At the DFT-r2SCAN level, ZrCu2Zn (space group Fm-3m) shows a r2SCAN electron-phonon resistivity at 300 K in the lowest-resistivity direction of 20.60 uOhm cm, a ratio of the largest to the smallest principal resistivity calculated with r2SCAN of 1.00, a r2SCAN electron-phonon resistivity at 77 K in the Ziman approximation of 3.94 uOhm cm, a temperature coefficient of resistivity (TCR) due to electron-phonon scattering at 300 K, calculated with r2SCAN of 0.351 % per K, a Drude mean free time of electrons at 300 K from the r2SCAN functional of 11.9 fs and a r2SCAN plasma frequency of 4.46 eV. At the DFT-r2SCAN level, monoclinic Sc6Te2S (space group P2_1/c) shows a r2SCAN electron-phonon resistivity at 300 K in the lowest-resistivity direction of 169.68 uOhm cm. According to DFT-r2SCAN, monoclinic Hf6C5 (space group C2/m) has a r2SCAN electron-phonon resistivity at 300 K in the lowest-resistivity direction of 14.80 uOhm cm and a density × phonon-limited electrical resistivity at 300 K of 215.7 μΩ cm g/cm³. At the DFT-r2SCAN level, orthorhombic AlZr3N (space group Cmcm) shows a r2SCAN electron-phonon resistivity at 300 K in the lowest-resistivity direction of 15.87 uOhm cm. At the DFT-r2SCAN level, CaZnSi (space group P63/mmc) shows a r2SCAN electron-phonon resistivity at 300 K in the lowest-resistivity direction of 41.06 uOhm cm. According to DFT-r2SCAN, Hf2Zr3N4 (space group C2/m) has a r2SCAN electron-phonon resistivity at 300 K in the lowest-resistivity direction of 35.43 uOhm cm, a ratio of the largest to the smallest principal resistivity calculated with r2SCAN of 1.49, a r2SCAN electron-phonon resistivity at 77 K in the Ziman approximation of 5.02 uOhm cm, a temperature coefficient of resistivity (TCR) due to electron-phonon scattering at 300 K, calculated with r2SCAN of 0.418 % per K, a Drude mean free time of electrons at 300 K from the r2SCAN functional of 6.2 fs and a r2SCAN plasma frequency of 4.26 eV. According to DFT-r2SCAN, MoSi2-type ZnTi2 has a r2SCAN electron-phonon resistivity at 300 K in the lowest-resistivity direction of 41.56 uOhm cm. According to DFT-r2SCAN, Nd5GeSe4 (space group I4/m) has a r2SCAN electron-phonon resistivity at 300 K in the lowest-resistivity direction of 24.08 uOhm cm. At the DFT-r2SCAN level, monoclinic SbAs2Se6 (space group C2/c) shows a r2SCAN electron-phonon resistivity at 300 K in the lowest-resistivity direction of 124.05 uOhm cm. According to DFT-r2SCAN, antiperovskite Sc3InN (space group Pm-3m) has a r2SCAN electron-phonon resistivity at 300 K in the lowest-resistivity direction of 21.46 uOhm cm. At the DFT-r2SCAN level, monoclinic Re2NdGe2 (space group C2/m) shows a r2SCAN electron-phonon resistivity at 300 K in the lowest-resistivity direction of 49.94 uOhm cm. According to DFT-r2SCAN, Au3In2Ga (space group Cmcm) has a r2SCAN electron-phonon resistivity at 300 K in the lowest-resistivity direction of 14.93 uOhm cm. At the DFT-r2SCAN level, rhombohedral MgSc2O (space group R-3m) shows a r2SCAN electron-phonon resistivity at 300 K in the lowest-resistivity direction of 46.08 uOhm cm. At the DFT-r2SCAN level, monoclinic Al7Ag4Ca3 (space group C2/m) shows a r2SCAN electron-phonon resistivity at 300 K in the lowest-resistivity direction of 17.40 uOhm cm. At the DFT-r2SCAN level, CsCl-type AgY shows a r2SCAN electron-phonon resistivity at 300 K in the lowest-resistivity direction of 18.25 uOhm cm, a ratio of the largest to the smallest principal resistivity calculated with r2SCAN of 1.00, a r2SCAN electron-phonon resistivity at 77 K in the Ziman approximation of 3.89 uOhm cm, a temperature coefficient of resistivity (TCR) due to electron-phonon scattering at 300 K, calculated with r2SCAN of 0.343 % per K, a Drude mean free time of electrons at 300 K from the r2SCAN functional of 10.4 fs and a r2SCAN plasma frequency of 5.09 eV. At the DFT-r2SCAN level, rhombohedral Ru2V2Ge (space group R-3m) shows a r2SCAN electron-phonon resistivity at 300 K in the lowest-resistivity direction of 16.62 uOhm cm. At the DFT-r2SCAN level, orthorhombic Sn3Pd5Ba (space group Cmcm) shows a r2SCAN electron-phonon resistivity at 300 K in the lowest-resistivity direction of 33.44 uOhm cm. At the DFT-r2SCAN level, orthorhombic CuScSi (space group Pnma) shows a r2SCAN electron-phonon resistivity at 300 K in the lowest-resistivity direction of 39.83 uOhm cm. At the DFT-r2SCAN level, trigonal Tl2Ca2N (space group P-3m1) shows a r2SCAN electron-phonon resistivity at 300 K in the lowest-resistivity direction of 51.68 uOhm cm. According to DFT-r2SCAN, hexagonal InTi2C (space group P6_3/mmc) has a r2SCAN electron-phonon resistivity at 300 K in the lowest-resistivity direction of 8.65 uOhm cm. According to DFT-r2SCAN, rhombohedral ZrYN2 (space group R-3m) has a r2SCAN electron-phonon resistivity at 300 K in the lowest-resistivity direction of 12.81 uOhm cm, a ratio of the largest to the smallest principal resistivity calculated with r2SCAN of 1.12, a r2SCAN electron-phonon resistivity at 77 K in the Ziman approximation of 0.82 uOhm cm, a temperature coefficient of resistivity (TCR) due to electron-phonon scattering at 300 K, calculated with r2SCAN of 0.468 % per K, a Drude mean free time of electrons at 300 K from the r2SCAN functional of 9.4 fs and a r2SCAN plasma frequency of 6.16 eV. According to DFT-r2SCAN, tetragonal CuTi2 (space group I4/mmm) has a r2SCAN electron-phonon resistivity at 300 K in the lowest-resistivity direction of 25.78 uOhm cm, a ratio of the largest to the smallest principal resistivity calculated with r2SCAN of 1.13, a ρph(77 K) from Ziman's resistivity formula of 4.19 uOhm cm, a temperature coefficient of resistivity (TCR) due to electron-phonon scattering at 300 K, calculated with r2SCAN of 0.366 % per K, a Drude mean free time of electrons at 300 K from the r2SCAN functional of 14.5 fs and a r2SCAN plasma frequency of 3.55 eV. According to DFT-r2SCAN, monoclinic ZrHf4C4 (space group C2/m) has a r2SCAN electron-phonon resistivity at 300 K in the lowest-resistivity direction of 13.92 uOhm cm, a ratio of the largest to the smallest principal resistivity calculated with r2SCAN of 2.71, a r2SCAN electron-phonon resistivity at 77 K in the Ziman approximation of 1.79 uOhm cm, a temperature coefficient of resistivity (TCR) due to electron-phonon scattering at 300 K, calculated with r2SCAN of 0.471 % per K, a Drude mean free time of electrons at 300 K from the r2SCAN functional of 19.1 fs and a r2SCAN plasma frequency of 3.66 eV. At the DFT-r2SCAN level, monoclinic Nb4TiSe2S2 (space group C2/m) shows a r2SCAN electron-phonon resistivity at 300 K in the lowest-resistivity direction of 67.69 uOhm cm, a ratio of the largest to the smallest principal resistivity calculated with r2SCAN of 1.60, a r2SCAN electron-phonon resistivity at 77 K in the Ziman approximation of 13.84 uOhm cm, a temperature coefficient of resistivity (TCR) due to electron-phonon scattering at 300 K, calculated with r2SCAN of 0.366 % per K, a Drude scattering time τ at 300 K of 6.06 fs and a r2SCAN plasma frequency of 3.02 eV. According to DFT-r2SCAN, orthorhombic Rh5Ho2B4 (space group Fmmm) has a r2SCAN electron-phonon resistivity at 300 K in the lowest-resistivity direction of 38.75 uOhm cm. According to DFT-r2SCAN, rhombohedral Mo5W2 (space group R-3m) has a r2SCAN electron-phonon resistivity at 300 K in the lowest-resistivity direction of 5.99 uOhm cm. According to DFT-r2SCAN, hexagonal Zn3Ag2La (space group P6/mmm) has a r2SCAN electron-phonon resistivity at 300 K in the lowest-resistivity direction of 21.73 uOhm cm, a ratio of the largest to the smallest principal resistivity calculated with r2SCAN of 1.23, a r2SCAN electron-phonon resistivity at 77 K in the Ziman approximation of 5.18 uOhm cm, a temperature coefficient of resistivity (TCR) due to electron-phonon scattering at 300 K, calculated with r2SCAN of 0.344 % per K, a Drude scattering time τ at 300 K of 7.57 fs and a r2SCAN plasma frequency of 5.10 eV. According to DFT-r2SCAN, Mg6Al7 (space group R-3m) has a r2SCAN electron-phonon resistivity at 300 K in the lowest-resistivity direction of 8.51 uOhm cm. At the DFT-r2SCAN level, L21 AlPd2Sc shows a r2SCAN electron-phonon resistivity at 300 K in the lowest-resistivity direction of 19.55 uOhm cm. At the DFT-r2SCAN level, rhombohedral Al2Hf5C3 (space group R-3m) shows a r2SCAN electron-phonon resistivity at 300 K in the lowest-resistivity direction of 14.04 uOhm cm. At the DFT-r2SCAN level, monoclinic V2TaC (space group C2/m) shows a r2SCAN electron-phonon resistivity at 300 K in the lowest-resistivity direction of 20.61 uOhm cm, a ratio of the largest to the smallest principal resistivity calculated with r2SCAN of 3.40, a r2SCAN electron-phonon resistivity at 77 K in the Ziman approximation of 3.94 uOhm cm, a temperature coefficient of resistivity (TCR) due to electron-phonon scattering at 300 K, calculated with r2SCAN of 0.390 % per K, a Drude scattering time τ at 300 K of 10.3 fs and a r2SCAN plasma frequency of 3.76 eV. At the DFT-r2SCAN level, cubic Mo2Sc (space group Fd-3m) shows a r2SCAN electron-phonon resistivity at 300 K in the lowest-resistivity direction of 23.16 uOhm cm.